Computed values

compound & case & theory & remark & result \\
\hline
the reaction H2* + O* → OH* + H* on Ru(10-11) & - & rev-vdW-DF2 & not checked against measurements & energy of reaction with all species adsorbed separately -0.22 eV \\
CH$_{3}$I(a) → CH$_{3}$(a) + I(a) on NiSi(111)-Ni/Si & - & rev-vdW-DF2 & not checked against measurements & energy of reaction with all species adsorbed separately -2.17 eV \\
the reaction CH3N* → CH3* + N* on Si-terminated TaSi2(10-12) & - & rev-vdW-DF2 & not checked against measurements; the surface itself rearranges & energy of reaction with all species adsorbed separately -0.28 eV \\
bare Si0.5Ge0.5(100), with buckled dimers (p(2×2)) & reaction PCl3 → PCl2* + Cl*, 1.22 nm² cell & rev-vdW-DF2//r2SCAN+rVV10 & not checked against measurements; one random arrangement of the alloy & reaction energy from the separated reactants to the adsorbed products -2.51 eV \\
Si(100)-(2×1), with one H on each dimer atom & reaction Si-H* + Ru(C6H6)(chd) → Si-Ru(chd)(C6H6·H)* (Ru(C6H6)(chd) = (benzene)(1,3-cyclohexadiene)ruthenium), 1.18 nm² cell & optB88-vdW//r2SCAN+rVV10 & not checked against measurements & reaction energy from the separated reactants to the adsorbed products -0.71 eV \\
clean Pt(111) surface & reaction BuPO3H2 → O2P(OH)Bu* + H* (by O-H scission; BuPO3H2 = butylphosphonic acid), 1.07 nm² cell & optB88-vdW//r2SCAN+rVV10 & not checked against measurements; its electronic state is in doubt & reaction energy from the separated reactants to the adsorbed products -1.20 eV \\
otherwise clean Si(001)-(2×1) with one subsurface P atom directly below the reaction site & reaction SiH3* → SiH2* + H* (decomposition of an adsorbed fragment; the group's H moves to a surface Si atom that is three or more bonds from its site, and its Si atom bonds to a surface Si atom that is two bonds from its site) at the two atoms of one dimer (Si-SiH3 and Si-H), 2.36 nm² cell & HSE06-D3(BJ)//r2SCAN+rVV10 & not checked against measurements; a bare dimer is flat rather than buckled in some state & reaction energy ΔE -0.85 eV; ΔE to the best-site product found -1.06 eV \\
splitting of CH$_{3}$N(CH$_{2}$)CH$_{2}$* into CH$_{3}$NCH$_{2}$* + CH$_{2}$* on the mixed aluminum/scandium-terminated Al$_{3}$Sc(111) surface & - & RPBE//rev-vdW-DF2 & not checked against measurements & energy of reaction with all species adsorbed separately -0.74 eV \\
Re(0001) with a terrace Cl coverage of 1.0 nm⁻² & etch step *ReCl2 + *Cl → ReCl3(g) (the Re is an adatom, and takes Cl from the terrace), 1.05 nm² cell & RPBE//r2SCAN+rVV10 & not checked against measurements; the open-shell product is less sure & ΔE$_{rxn}$ (to separated products) 4.47 eV; reaction energy of the product desorption step 3.55 eV \\
monoclinic HfO$_{2}$($\bar{1}$11) with hydroxyl coverages of 2.3 OH/nm² (terminal) and 2.3 OH/nm² (bridging) & reaction O-Hf(C5H5)(NMe2)2* + OH → O-Hf(C5H5)(NMe2)(OH)* + NMe2 (ligand's substitution by a radical; following O-H* + HfCp(NMe2)3 → O-Hf(C5H5)(NMe2)2* + HNMe2; the grafted Hf is bonded to two O of the surface), 1.31 nm² cell & ωB97M-V//r2SCAN+rVV10 & not checked against measurements & E(separated products) − E(separated reactants) -2.05 eV \\
AlH(CH$_{3}$)$_{2}$Cl* → AlH(CH$_{3}$)Cl* + CH$_{3}$* on Al-terminated RuAl(100) & - & RPBE//rev-vdW-DF2 & this method puts whole depositions too far uphill & energy of reaction with all species adsorbed separately -0.28 eV \\
non-crystalline Al$_{2}$O$_{3}$ with 7.2 surface OH groups per square nanometer & reaction benzotriazole → C6H4N3* + H* (by N-H scission), 1.11 nm² cell & rev-vdW-DF2//r2SCAN+rVV10 & not checked against measurements; one patch of a glass that a learned potential made; other bonds change too; the slab has a lower form & reaction energy from the separated reactants to the adsorbed products -0.81 eV \\
elementary step MoI$_{3}$* + * → MoI$_{2}$* + I* on Mo(321) & - & r2SCAN+rVV10//rev-vdW-DF2 & this method puts whole depositions too far uphill; a bond is so stretched that an adsorbate may be little more than its pieces & energy of reaction with all species adsorbed separately -0.26 eV \\
model native oxide of Cu: Cu$_{2}$O(100), bridging OH coverage 5.6 per nm² & reaction [C2H5O]* + MoCl5 → Cl* + [C2H5O]MoCl4 at a full inhibitor layer of ethanol (bound by EtOH + OH* → C2H5O* + H2O; 5.6 per nm²), 1.43 nm² cell & optB88-vdW//r2SCAN+rVV10 & not checked against measurements; other bonds change too & reaction energy from the separated reactants to the adsorbed products -1.15 eV; E(separated products) − E(separated reactants) -0.78 eV \\
hydrogenated amorphous silicon carbonitride (SiCN:H) with 39% H (modelled as Si36N22C28H54) & reaction Si-N + HF → Si-F + H-N of one molecule with one Si-N bond, at one 1.79 Å bond picked for a low product, with the attacked Si bonded to 4 N, and the leaving N to 3 Si at angles of 112° and 127° to the bond & r2SCAN on r2SCAN+rVV10 geometries & the same calculation in r2SCAN+rVV10 missed its lab check on reaction energies; the glass is a bond-switching model; the molecule splits at another bond first & energy change on reaction, starting from the free gas and the gas-free glass (negative when favoured) -2.14 eV \\
amorphous SiOCN with 11 at.% H (Si$_{40}$O$_{40}$N$_{18}$C$_{10}$H$_{14}$ model) & reaction Si-N + H2 → Si-H + H-N of one molecule with one Si-N bond, mean over 3 typical bonds & r2SCAN+rVV10 & this method missed its lab check on reaction energies; the glass is a bond-switching model; at some sites the attacked bond doesn't fully break & energy change on reaction, starting from the free gas and the gas-free glass (negative when favoured) 1.74 eV \\
methylated amorphous SiO2 (a model of SiOCH), with 2.8 Si-CH3 and 1.4 OH per nm² & reaction BuNH2 → C4H10N* + H* (by N-H scission, opening one of the surface's Si-O bonds; BuNH2 = butylamine), 1.45 nm² cell & HSE06-D3(BJ)//r2SCAN+rVV10 & not checked against measurements; one patch of a glass that a learned potential made; the slab may have a lower form & reaction energy from the separated reactants to the adsorbed products -0.59 eV \\
elementary step CH$_{3}$CH$_{2}$OH* + * → CH$_{3}$CH$_{2}$O* + H* on Ir(111) & - & RPBE//rev-vdW-DF2 & not checked against measurements & energy of reaction with all species adsorbed separately 0.30 eV \\
AlH(Me-amd)* → AlH* + Me-amd* on CoAl(110) (Al/Co termination) & Me-amd: N,N'-dimethylacetamidinate & r2SCAN+rVV10//rev-vdW-DF2 & this method puts whole depositions too far uphill; the slab's lower magnetic state isn't used & energy of reaction with all species adsorbed separately 0.78 eV \\
clean Co(0001) surface & reaction [C5H14NSi]* + HfCl4 → Cl* + [C5H14NSi]HfCl3* at a full inhibitor layer of (dimethylamino)trimethylsilane (bound by SiMe3(NMe2) → SiC5H14N* + ½ H2; 2.0 per nm²), 1.47 nm² cell & r2SCAN+rVV10 & not checked against measurements & reaction energy from the separated reactants to the adsorbed products -2.11 eV \\
the reaction OSiO* → SiO* + O* on Co/Si-terminated CoSi(100) & - & rev-vdW-DF2 & not checked against measurements & energy of reaction with all species adsorbed separately 0.56 eV \\
PO* → O* + P* on Al-terminated Al$_{3}$Ti(110) & - & optB88-vdW//rev-vdW-DF2 & not checked against measurements & energy of reaction with all species adsorbed separately -1.77 eV \\
splitting of Ti(NH$_{3}$)Cl* into TiCl* + NH$_{3}$* on the mixed nitrogen/titanium-terminated TiN(100) surface & - & rev-vdW-DF2 & this method puts whole depositions too far uphill & energy of reaction with all species adsorbed separately 0.38 eV \\
splitting of surface-bound CCCC into 2 surface-bound C2 fragments on silicon-terminated NbSi$_{2}$(10$\bar{1}$2) & - & RPBE//rev-vdW-DF2 & not checked against measurements & energy of reaction with all species adsorbed separately 0.90 eV \\